Computed values

Crystal & Symmetry & Method & Remark & Heat of formation [eV/atom] \\
\hline
YPd5Ge2 & Immm & r²SCAN & doubtful: it includes the strain energy of another functional's geometry & -0.68 \\
MgRuAl & Amm2, No. 38 & r2SCAN+D3(BJ)-ATM & - & -0.33 \\